First-principles data

According to optB86b-vdW, Sb substituting for Ge (site 2 of 3) in TiGe3O8 (space group Pmmm) (1 in 9) (remark: doubtful: it includes the strain energy of another functional's geometry) has a ΔE_sub of 1.57 eV.
According to HSE, a bromine dopant on an iodine site in RbSr₂O₆I (space group R3̄) (sublattice concentration 1/4) has a ΔE_sub of 4.78 eV.